{"formula": "RbHgBiBr6 (11-20)", "sg": "#149", "case": "3.7 Å slab", "xc": "r2SCAN+SOC", "remark": "doubtful: it includes the strain energy of another functional's geometry", "E_surf [J/m²]": 0.1}
{"formula": "SrPd2Al (0 1 0)", "sg": "#59", "case": "13.7 Å slab", "xc": "DFT (PBEsol)", "E_surf [J/m²]": 1.2}
{"formula": "CsMoO3", "sg": "P21/m", "case": "(110) surface, 8.0 Å film", "xc": "r2SCAN+rVV10", "remark": "doubtful: it includes the strain energy of another functional's geometry", "E_surf [J/m²]": 0.4}
{"formula": "Ra2TeH2", "sg": "I4/mmm", "case": "(101) surface, 12.7 Å film", "xc": "HSEsol", "remark": "doubtful: it includes the strain energy of another functional's geometry", "E_surf [J/m²]": 0.5}
{"formula": "YZnSbO", "sg": "P4/nmm", "case": "(100) surface, 4.0 Å film", "xc": "r2SCAN meta-GGA", "E_surf [J/m²]": 0.7}
{"formula": "SrMnSb2", "sg": "P4/nmm", "case": "(101) surface, 12.2 Å film", "xc": "HSEsol", "remark": "not the ground state; doubtful: it includes the strain energy of another functional's geometry", "E_surf [J/m²]": 0.9}
{"formula": "BaLa2Co (11-20)", "sg": "#160", "case": "4.1 Å slab", "xc": "HSE06 hybrid DFT", "remark": "doubtful: it includes the strain energy of another functional's geometry", "E_surf [J/m²]": 0.4}
{"formula": "CaTaN2 (10-10)", "sg": "#166", "case": "4.5 Å slab", "xc": "MACE-MPA-0 (machine-learned potential)", "E_surf [J/m²]": 2.3}
{"formula": "HfTa6Mo2 (0 0 1)", "sg": "#12", "case": "9.4 Å slab", "xc": "r2SCAN meta-GGA", "E_surf [J/m²]": 2.8}
{"formula": "TaSn2", "sg": "Fddd", "case": "(010) surface, 7.3 Å film", "xc": "r2SCAN+SOC", "remark": "doubtful: it includes the strain energy of another functional's geometry", "E_surf [J/m²]": 1.3}
{"formula": "YZr2Ga (1 1 0)", "sg": "#63", "case": "8.3 Å slab", "xc": "r2SCAN meta-GGA", "E_surf [J/m²]": 1.6}
{"formula": "In3Se2S2 (0 1 0)", "sg": "#12", "case": "3.9 Å slab", "xc": "DFT (PBEsol)", "E_surf [J/m²]": 0.4}
{"formula": "K4CdBi2", "sg": "R-3m", "case": "(11-20) surface, 12.2 Å film", "xc": "DFT-LDA", "remark": "doubtful: it includes the strain energy of another functional's geometry", "E_surf [J/m²]": 0.3}
{"formula": "plutonium oxychloride (PuOCl)", "sg": "#129", "case": "(1 0 0) surface, 7.9 Å slab", "xc": "MACE-MPA-0 (machine-learned potential)", "E_surf [J/m²]": 0.6}
{"formula": "AgPbAsS3", "sg": "P21/c", "case": "(001) surface, 10.8 Å film", "xc": "TM", "remark": "doubtful: it includes the strain energy of another functional's geometry", "E_surf [J/m²]": 0.3}
{"formula": "ZrInTe (1 0 0)", "sg": "#139", "case": "8.0 Å slab", "xc": "HSE06 hybrid DFT", "remark": "doubtful: it includes the strain energy of another functional's geometry", "E_surf [J/m²]": 1.0}
{"formula": "Hf6PdGa2 (10-10)", "sg": "#189", "case": "20.2 Å slab", "xc": "SevenNet-l3i5 (machine-learned potential)", "E_surf [J/m²]": 1.3}
{"formula": "ScHfP2 (1 1 0)", "sg": "#141", "case": "9.2 Å slab", "xc": "DFT (PBEsol)", "E_surf [J/m²]": 1.8}
{"formula": "Hf4Zr3Ti (1 1 0)", "sg": "#31", "case": "10.6 Å slab", "xc": "SevenNet-l3i5 (machine-learned potential)", "E_surf [J/m²]": 1.3}
{"formula": "Ca3InGa", "sg": "Cmcm", "case": "(001) surface, 7.9 Å film", "xc": "vdW-DF-cx", "remark": "doubtful: it includes the strain energy of another functional's geometry", "E_surf [J/m²]": 0.8}
{"formula": "CrNiN2 (1 1 0)", "sg": "#122", "case": "4.5 Å slab", "xc": "SevenNet-l3i5 (machine-learned potential)", "E_surf [J/m²]": 1.1}
{"formula": "Pd2NiAu (10-10)", "sg": "#166", "case": "5.6 Å slab", "xc": "EAM (force field)", "E_surf [J/m²]": 1.5}
{"formula": "Ta2Ni3 (1 0 0)", "sg": "#129", "case": "4.7 Å slab", "xc": "BLYP", "remark": "doubtful: it includes the strain energy of another functional's geometry", "E_surf [J/m²]": 2.5}
{"formula": "MgZnGa", "sg": "C2/m", "case": "(010) surface, 8.5 Å film", "xc": "DFT (PBEsol)", "E_surf [J/m²]": 0.9}